Simulation summary

Task: estimate the r2SCAN+rVV10 with PBEsol's Born charges and ε∞ result for Ga-doped rock-salt MgO with 2 Mg vacancies (4 Ga for Mg in 16 formula units) (lowest-energy configuration found, zero stress, SG C2/m, pseudocubic a ≤ b ≤ c, single-domain, 0 K, strain held fixed) (remark: not checked against measurements; r2SCAN+rVV10 misses the rise in permittivity seen in real (Be,Mg)O films).
Answer: secant permittivity along c between ±1 MV/cm 20.5, polarization change ΔP along c under an applied field of 1 MV/cm 1.72 μC cm⁻² and stored energy density U under an electric field of 1 MV/cm along c 0.87 J/cm³